Computed values

We ran DFT-LDA on V8Ga2C3N3 (space group P-3m1) (remark: doubtful: it includes the strain energy of another functional's geometry) and found that its formation energy is -0.9 eV/atom.